Task: estimate the rev-vdW-DF2 result for 1,3-cyclohexadiene on Ru(10$\bar{1}$1) (0.93 nm² cell, chd: 1,3-cyclohexadiene) (remark: at best metastable in rev-vdW-DF2).
Answer: work function (1.1 per nm²) 4.09 eV and mean Bader charge per adsorbate (1.1 per nm²) -0.47 e

Q: What does rev-vdW-DF2 give for (CH$_3$)$_3$CN overlayer on Mo(110) (slab area 1.75 × 10⁻¹⁴ cm² per cell)?
A: The work function (2.3 per nm²) is 3.71 eV, the mean Bader charge per adsorbate (2.3 per nm²) is -0.95 e, the work function (2.9 per nm²) is 3.50 eV, the mean Bader charge per adsorbate (2.9 per nm²) is -0.95 e, the work function (3.4 per nm²) is 3.29 eV and the mean Bader charge per adsorbate (3.4 per nm²) is -0.96 e.